Task: estimate the DFT (r2SCAN) result for K2ReH9 (space group P-62m).
Answer: average on-site force constant of K 31 N/m, average on-site force constant of Re 1038 N/m and average on-site force constant of H 102 N/m